First-principles data

[r2SCAN+rVV10] BiSc₂O (space group P4/nmm): mass per unit volume = 7.05 g/cc, E_hull (compound itself excluded from the hull) = 41 meV atom⁻¹, cohesive energy = 5.51 eV atom⁻¹, density of states at the Fermi level = 0.45 per eV per atom
[DFT-r2SCAN] CoHo₂C (space group P2₁/m): mass per unit volume = 9.14 g/cc, E_hull (compound itself excluded from the hull) = 140 meV atom⁻¹, density of states at the Fermi level = 0.56 per eV per atom